CuAg₅ [#47] by r²SCAN+SOC (remark: doubtful: it includes the strain energy of another functional's geometry) -> ΔEf 0.06 eV/atom
Tl₂AgKO₂ [#8] by MACE-MPA-0 (machine-learned potential) -> ΔEf -0.69 eV/atom
Al₂La₂Se [#166] by hybrid DFT (HSE06) -> ΔEf -1.26 eV/atom
In₂Cu₃ [#12] by SCAN+rVV10 (remark: doubtful: it includes the strain energy of another functional's geometry) -> ΔEf 0.09 eV/atom
Ag₂PdZr [#139] by MS2 -> ΔEf -0.30 eV/atom
Ir₄YCa [#216] by hybrid DFT (HSE06) -> ΔEf -0.68 eV/atom
Pt₃PdNi₂Sb₆ [#148] by DFT (LDA) -> ΔEf -0.40 eV/atom
HfCa₂S₄ [#139] by MACE-MPA-0 (machine-learned potential) -> ΔEf -1.70 eV/atom
Sr₂Zn₂GeSn [#187] by DFT-PBEsol -> ΔEf -0.53 eV/atom
AgZn₂BaSi [#107] by DFT-PBEsol -> ΔEf -0.27 eV/atom
NiCoYLaSe₆ [#146] by rSCAN -> ΔEf -1.11 eV/atom
SnCuSc₂ [#123] by DFT-PBEsol -> ΔEf -0.45 eV/atom
KNaZn2P2 [P4mm] by DFT (LDA) -> ΔEf -0.43 eV/atom
Sc₂C [#186] by DFT (r2SCAN) -> ΔEf -0.62 eV/atom
Zr6ZnAg [Pm-3] by MACE-MPA-0 (machine-learned potential) -> ΔEf -0.07 eV/atom
Y4Ga2Al [R-3m] by r²SCAN+SOC -> ΔEf -0.47 eV/atom
ScAg2In [Fm-3m] by DFT-PBEsol -> ΔEf -0.36 eV/atom
Ga5P2As3 [I-4m2] by PET-OMAD-S (machine-learned potential) -> ΔEf -0.34 eV/atom
Cd₂Cu₂Ba₂S₅ [#12] by r²SCAN+D4 -> ΔEf -1.30 eV/atom
CoNiTa₄ [#97] by hybrid DFT (HSE06) -> ΔEf -0.14 eV/atom
Zr₂WTaC₄ [#25] by hybrid DFT (HSE06) (remark: doubtful: it includes the strain energy of another functional's geometry) -> ΔEf -0.12 eV/atom
pyrite-type PdN2 [Pa-3] by DFT (LDA) (remark: doubtful: it includes the strain energy of another functional's geometry) -> ΔEf 0.17 eV/atom
Li2PbBr4 [C2/m] by DFT (r2SCAN) -> ΔEf -1.54 eV/atom
GaHBr [C2/m] by DFT (r2SCAN) -> ΔEf -0.38 eV/atom
Hg₂CuAs₂O₈ [#2] by DFT (r2SCAN) -> ΔEf -1.00 eV/atom
NiIr₂W [#123] by PET-OMat-S (machine-learned potential) -> ΔEf -0.14 eV/atom
Ag₂LuLaO₂ [#74] by DFT (r2SCAN) -> ΔEf -2.13 eV/atom
BiCuPdO [#129] by WC (remark: doubtful: it includes the strain energy of another functional's geometry) -> ΔEf -0.26 eV/atom
Au₂GeTe₃ [#36] by HSE06+D3(BJ) (remark: doubtful: the cells may differ in a second way, such as a distortion that only some of them made, so their differences needn't come from the stated change) -> ΔEf 0.04 eV/atom
Mg3ZnSe4 [R-3m] by DFT (r2SCAN) -> ΔEf -1.22 eV/atom
AgYS₂ [#164] by PET-OMAD-S+D3(BJ) (machine-learned potential) -> ΔEf -1.44 eV/atom
K2NaAuF6 [Fm-3m] by WC (remark: doubtful: it includes the strain energy of another functional's geometry) -> ΔEf -1.98 eV/atom